Calculated properties

r²SCAN gives LaSiO3F (space group P-62c) a ΔH$_f$ of -3.6 eV atom⁻¹. HSEsol predicts that HgIn4Se3 (space group Pmn21) has a ΔH$_f$ of -0.4 eV atom⁻¹.